First-principles data

* Ti6GeSb [C2/m], superlattice period 2 + 2: WC near-Fermi-level density of states (DOS, window half-width ≈ 0.4 eV) 1.024 states/eV per atom